Computed values

compound, space group, system, theory, result
ordered Cd0.8Zn0.2S0.8Se0.2, "R3m, no. 160", -, r²SCAN+D3(BJ), orientationally averaged effective hole mass (harmonic average) 0.353 m_e
B3 magnesium selenide, -, (001) plane strained biaxially by +1.5%, DFT-LDA, total energy per atom referenced to zero strain 1.363 meV/atom; average of the two in-plane principal stresses (tension taken as positive) 0.581 GPa
ZrRhPdPt, Pmmm, -, PET-OMat-S (machine-learned potential), G_Hill 96.79 GPa; isotropic Young's modulus in the Voigt–Reuss–Hill (VRH) scheme 249.2 GPa; ν_VRH 0.287; longitudinal sound velocity vl (polycrystalline) 5.034 km s⁻¹; transverse sound velocity vt of the polycrystalline aggregate 2.751 km s⁻¹; θD from elastic constants 361.8 K
Al2TeSe4, "I4/m, no. 87", -3% [110] uniaxial strain, G0W0+BSE, RI at 589 nm (incl. excitons) 3.135
Ca2Au intermetallic, "I4/mmm, no. 139", -, SevenNet-0 (machine-learned potential), lowest zone-centre optic mode frequency (negative when imaginary) 92.76 cm-1
ordered CdBeSe0.5Te1.5, "P3m1, no. 156", -, HSE03, volume per atom 27.1 Å³ per atom
tetragonal yttrium oxyfluoride, -, applied [110]–[001] shear of +1.5%, GGA-PBEsol, total energy per atom referenced to zero strain 0.318 meV/atom; shearing stress (τ) 0.518 GPa
chromium aluminum chloride (CrAlCl6), "R-3, no. 148", -, HSE12s, volume per atom 20.6 Å³ per atom